First-principles data

The neutral point defect Vac_O (next to 2 Si and 1 Sn) in O8 Si3 Sn1 [C2/m, No. 12] (supercell size: 48 atoms, reference: pure elements) was studied in rVV10 (remark: doubtful: it includes the strain energy of another functional's geometry), where its formation energy E_f equals 4.47 eV. Within DFT (LDA), a neutral Si vacancy (site 2 of 8) in GeSi2 [Cm] (36-atom cell, Ge-rich) (remark: doubtful: it includes the strain energy of another functional's geometry) is found to have a formation energy E_f of 3.41 eV.